Simulation summary

compound  symmetry  system  method  remark  result
CuRuHfSi2  I-4m2, #119  -  r2SCAN  -  D(E) averaged from about 0.2 eV below to about 0.2 eV above EF 0.627 states/eV per atom
AuTi2B2  Cmmm, #65  -  r2SCAN  -  D(E) averaged from about 0.2 eV below to about 0.2 eV above EF 0.367 states/eV per atom
Ag4Zn2InGa  Cmmm  +0.75% uniaxial strain along [001]  HSE06  -  D(E) averaged from about 0.2 eV below to about 0.2 eV above EF 0.245 states/eV per atom
Cu3ZnO4  Pmm2, #25  -  MS-PBEl  -  D(E) averaged from about 0.2 eV below to about 0.2 eV above EF 0.232 states/eV per atom; spin polarization near EF 12.65 %; maximum atom-resolved spin moment 0.589 μ_B
Ag2Zr2Ca  I4/mmm, #139  keeping the CaZr2Pt2 lattice  HSE06  -  D(E) averaged from about 0.2 eV below to about 0.2 eV above EF 1.109 states/eV per atom
SrNiCu2  R3m  -  HSE06  -  D(E) averaged from about 0.2 eV below to about 0.2 eV above EF 0.340 states/eV per atom; mean Fermi speed 7.153 10⁵ m/s
BAl3P2Sb2  Cm, #8  -  BEEF-vdW  -  D(E) averaged from about 0.2 eV below to about 0.2 eV above EF 0.076 states/eV per atom
L10 PtV  -  biaxial ε∥ = +3%, (100) plane  r2SCAN  -  D(E) averaged from about 0.2 eV below to about 0.2 eV above EF 0.692 states/eV per atom; mean Fermi speed 4.584 10⁵ m/s; energy difference ΔE with respect to the unstrained lattice 44.97 meV per atom; avg. in-plane stress (+ = tension) 16.15 GPa
Al2InNAs2  Cm, #8  -  PBEsol  -  D(E) averaged from about 0.2 eV below to about 0.2 eV above EF 0.093 states/eV per atom
TaVMn  Imma  -  HSE12  doubtful: it relaxed to a cell whose proportions differ from the given one's by over 8%  D(E) averaged from about 0.2 eV below to about 0.2 eV above EF 0.313 states/eV per atom
NiCrBaAs2  I-4m2, #119  -  PBEsol+SOC  -  D(E) averaged from about 0.2 eV below to about 0.2 eV above EF 0.520 states/eV per atom; maximum atom-resolved spin moment 2.340 μ_B; largest single-atom μ_orb (magnitude) 0.038 μ_B
V2Hf3CN4  P3m1, #156  -  optB86b-vdW  -  D(E) averaged from about 0.2 eV below to about 0.2 eV above EF 0.640 states/eV per atom; spin polarization near EF -9.85 %; maximum atom-resolved spin moment 0.269 μ_B
Co2ZrSb2  I4/mmm, #139  -  LDA  -  D(E) averaged from about 0.2 eV below to about 0.2 eV above EF 0.558 states/eV per atom; spin polarization near EF -21.11 %; maximum atom-resolved spin moment 0.600 μ_B
IrRh2Co  I-4m2, #119  -  rMS-RPBEl  -  D(E) averaged from about 0.2 eV below to about 0.2 eV above EF 0.860 states/eV per atom; mean Fermi speed 4.111 10⁵ m/s; spin polarization near EF -13.05 %; maximum atom-resolved spin moment 1.990 μ_B
tetragonal CuSrO2  -  under uniaxial strain of +1.2% in the [110] direction  MGGAC  -  D(E) averaged from about 0.2 eV below to about 0.2 eV above EF 0.180 states/eV per atom; mean Fermi speed 6.696 10⁵ m/s
WAs  P4/nmm  -  LDA  -  D(E) averaged from about 0.2 eV below to about 0.2 eV above EF 0.442 states/eV per atom; mean Fermi speed 6.172 10⁵ m/s
Ga2In2P3Sb  R3m, #160  -  v2-sregTM  -  D(E) averaged from about 0.2 eV below to about 0.2 eV above EF 0.025 states/eV per atom
Pt3RhCa2  R-3m, #166  strained +4.5% in shear between [1-100] and [0001]  rev-vdW-DF2  -  D(E) averaged from about 0.2 eV below to about 0.2 eV above EF 0.428 states/eV per atom; energy difference ΔE with respect to the unstrained lattice 7.483 meV per atom; σ_shear 2.916 GPa
AuPd2  I4/mmm  -  r2SCAN  -  D(E) averaged from about 0.2 eV below to about 0.2 eV above EF 1.266 states/eV per atom; mean Fermi speed 3.045 10⁵ m/s
AlIn3NSb3  Amm2, #38  strained +1.5% in shear between [010] and [001]  PBEsol  -  D(E) averaged from about 0.2 eV below to about 0.2 eV above EF 0.260 states/eV per atom; energy difference ΔE with respect to the unstrained lattice 0.397 meV per atom; σ_shear 0.310 GPa
BaCd2Sb  P4mm  on the lattice of BaIn2Sb  HSE06  -  D(E) averaged from about 0.2 eV below to about 0.2 eV above EF 0.430 states/eV per atom; mean Fermi speed 5.174 10⁵ m/s
CuLa  P63/mmc, #194  keeping the LaIr lattice  rSCAN  -  D(E) averaged from about 0.2 eV below to about 0.2 eV above EF 1.280 states/eV per atom
Pt6Ag2B  Fm-3m  -  HSE06  doubtful  D(E) averaged from about 0.2 eV below to about 0.2 eV above EF 0.657 states/eV per atom
NbNi2Cu  P4/mmm  on the lattice of NbIr2Cu  r2SCAN  -  D(E) averaged from about 0.2 eV below to about 0.2 eV above EF 1.169 states/eV per atom; mean Fermi speed 1.858 10⁵ m/s; spin polarization near EF 73.34 %; maximum atom-resolved spin moment 0.604 μ_B
AuIrCa  Imma, #74  -  vdW-DF-cx  -  D(E) averaged from about 0.2 eV below to about 0.2 eV above EF 0.762 states/eV per atom
Rh2KP2  I4/mmm, #139  -  r²SCAN+SOC  -  D(E) averaged from about 0.2 eV below to about 0.2 eV above EF 0.294 states/eV per atom
Hf2ZrC2  Immm, #71  -  SG4  -  D(E) averaged from about 0.2 eV below to about 0.2 eV above EF 0.447 states/eV per atom
LaHg3Al  I4mm  -  r²SCAN+SOC  -  D(E) averaged from about 0.2 eV below to about 0.2 eV above EF 0.404 states/eV per atom
HfZr2TiN4  Pmmm  -  PBEsol  -  D(E) averaged from about 0.2 eV below to about 0.2 eV above EF 0.353 states/eV per atom; isotropic shear modulus μ (Hill approximation) 167.9 GPa; Young's modulus E in the Hill approximation 418.0 GPa; νH 0.244; longitudinal wave velocity of the polycrystalline aggregate 7.578 km/s; speed of sound (shear waves, polycrystal) 4.408 km/s
Cd2Sn2SeTe3  R3m, #160  keeping the Sn2Ge2SeTe3 lattice  rVV10  -  D(E) averaged from about 0.2 eV below to about 0.2 eV above EF 0.228 states/eV per atom
GaAgSc  P-6m2, #187  under uniaxial strain of +1.5% in the [1-100] direction  HSE06  -  D(E) averaged from about 0.2 eV below to about 0.2 eV above EF 0.499 states/eV per atom; mean Fermi speed 5.547 10⁵ m/s; energy difference ΔE with respect to the unstrained lattice 2.014 meV per atom; σ (uniaxial, tension positive) 2.210 GPa
CuCd2Ti6  Fmmm, #69  under uniaxial strain of +2.25% in the [010] direction  r²SCAN-L  -  D(E) averaged from about 0.2 eV below to about 0.2 eV above EF 0.852 states/eV per atom